Computed values

Ti-doped polar orthorhombic ZrO₂ (Pca2₁) with Ti on 25% of cation sites, cell and ions relaxed to zero stress, single Zr₂₄Ti₈O₆₄ SQS cell, single-domain state, 1 along the long axis, 3 along P measured from the fluorite phase by r2SCAN+rVV10 (remark: not checked against measurements; uncertain, as one strain is very soft) → piezoelectric strain coefficient d31 -58.9 pm/V, piezoelectric strain coefficient d32 -5.1 pm/V, piezoelectric strain coefficient d15 -46.6 pm/V, piezoelectric strain coefficient d24 6.1 pm/V
polar orthorhombic Hf₀.₅Zr₀.₅O₂ (space group Pca2_1) with 12.5% of the cations replaced by Al and 12.5% by Ta, cell and ions relaxed to zero stress, single Hf₁₂Zr₁₂Al₄Ta₄O₆₄ SQS cell, single-domain state, 1 along the long axis, 3 along P measured from the fluorite phase by LDA (remark: not checked against measurements; uncertain, as one strain is very soft) → piezoelectric strain coefficient d31 -5.1 pm/V, piezoelectric strain coefficient d32 -1.5 pm/V, piezoelectric strain coefficient d15 -3.1 pm/V, piezoelectric strain coefficient d24 15.9 pm/V
Pca2_1 ZrO₂:Mo with 12.5% Mo and 6.25% charge-compensating vacancies, both on the cation sublattice, cell and ions relaxed to zero stress, single Zr₂₆Mo₄O₆₄ SQS cell, single-domain state, 1 along the long axis, 3 along P measured from the fluorite phase by HSE06 (remark: not checked against measurements; the polar phase is strongly distorted; uncertain, as one strain is very soft) → piezoelectric strain coefficient d31 -5.1 pm/V, piezoelectric strain coefficient d32 -4.4 pm/V, piezoelectric strain coefficient d15 -9.8 pm/V, piezoelectric strain coefficient d24 10.2 pm/V
Ti-doped polar orthorhombic HfO₂ (Pca2₁) with Ti on 12.5% of cation sites, cell and ions relaxed to zero stress, single Hf₂₈Ti₄O₆₄ SQS cell, single-domain state, 1 along the long axis, 3 along P measured from the fluorite phase by r2SCAN+rVV10 (remark: not checked against measurements) → piezoelectric strain coefficient d31 -7.7 pm/V, piezoelectric strain coefficient d32 -2.1 pm/V, piezoelectric strain coefficient d15 -6.0 pm/V, piezoelectric strain coefficient d24 7.3 pm/V
polar orthorhombic (Pca21) Hf0.5Zr0.5O2 with W on 12.5% of the cation sites and compensating vacancies on 6.25% of the cation sites, stress-free, one quasi-random Zr14Hf12W4O64 cell, single domain, axis 1 the long one and 3 along the polarization as counted from fluorite by r²SCAN (remark: not checked against measurements; the polar phase is strongly distorted; uncertain, as one strain is very soft) → piezoelectric strain coefficient d31 -11.0 pm/V, piezoelectric strain coefficient d32 1.2 pm/V, piezoelectric strain coefficient d15 -16.0 pm/V, piezoelectric strain coefficient d24 3.1 pm/V
wurtzite AlN with 50% Sc on the cation sublattice, the Sc atoms occupying only every other basal plane, variable-cell relaxation to zero stress, Al₂₄Sc₂₄N₄₈ supercell, single-domain state by HSE06 → piezoelectric strain coefficient d31 -8.0 pm/V, piezoelectric strain coefficient d15 -3.8 pm/V
polar orthorhombic Hf₀.₅Zr₀.₅O₂ (space group Pca2_1) with 6.25% of the cations replaced by La and 6.25% by P, cell and ions relaxed to zero stress, single Hf₁₄Zr₁₄La₂P₂O₆₄ SQS cell, single-domain state, 1 along the long axis, 3 along P measured from the fluorite phase by r²SCAN (remark: not checked against measurements; the polar phase is strongly distorted; a more distorted form of the stress-free polar phase is lower; uncertain, as one strain is very soft) → piezoelectric strain coefficient d31 19.2 pm/V, piezoelectric strain coefficient d32 -26.7 pm/V, piezoelectric strain coefficient d15 9.2 pm/V, piezoelectric strain coefficient d24 3.7 pm/V
polar orthorhombic (Pca21) ZrO2 with Sc on 12.5% of the cation sites and compensating vacancies on 3.12% of the O sites, stress-free, one quasi-random Zr28Sc4O62 cell, single domain, axis 1 the long one and 3 along the polarization as counted from fluorite by LDA (remark: not checked against measurements; the polar phase is strongly distorted) → piezoelectric strain coefficient d31 19.1 pm/V, piezoelectric strain coefficient d32 -9.4 pm/V, piezoelectric strain coefficient d15 8.4 pm/V, piezoelectric strain coefficient d24 22.2 pm/V
hexagonal wurtzite Al₀.₇₅Sc₀.₂₅N having Be on 12.5% of its cation sites and compensating vacancies on 4.17% of its N sites, no applied stress, one SQS realization with cell contents Al₃₀Sc₁₂Be₆N₄₆, uniformly poled (one domain) by HSE06 (remark: the same calculation in r2SCAN+rVV10 missed its lab check) → piezoelectric strain coefficient d31 -4.0 pm/V, piezoelectric strain coefficient d15 -2.0 pm/V
wurtzite Al0.67Sc0.33N with Hf on 12.5% of the cation sites and compensating vacancies on 4.17% of the cation sites, stress-free, one quasi-random Al24Sc16Hf6N48 cell, single domain by PBEsol (remark: the same calculation in r2SCAN+rVV10 missed its lab check) → piezoelectric strain coefficient d31 -28.1 pm/V, piezoelectric strain coefficient d15 -0.9 pm/V
polar orthorhombic ZrO₂ (space group Pca2_1) with 9.38% of the cations replaced by Al and 9.38% by V, cell and ions relaxed to zero stress, single Zr₂₆Al₃V₃O₆₄ SQS cell, single-domain state, 1 along the long axis, 3 along P measured from the fluorite phase by PBEsol (remark: not checked against measurements; uncertain, as one strain is very soft) → piezoelectric strain coefficient d31 -5.6 pm/V, piezoelectric strain coefficient d32 -2.5 pm/V, piezoelectric strain coefficient d15 -4.4 pm/V, piezoelectric strain coefficient d24 12.1 pm/V
Sb-doped wurtzite GaN with Sb on 33.3% of cation sites, no applied stress, one SQS realization with cell contents Ga₃₂Sb₁₆N₄₈, uniformly poled (one domain) by r²SCAN (remark: the same calculation in r2SCAN+rVV10 missed its lab check) → piezoelectric strain coefficient d31 -1.1 pm/V, piezoelectric strain coefficient d15 3.5 pm/V